Computed values

Within r2SCAN, Al4Co4RuSi in Amm2 (remark: doubtful: it includes the strain energy of another functional's geometry) is found to have a formation energy referenced to the Cmmm phases of RuCo4Al5 and RuCo4Si5 of -30.34 meV per atom.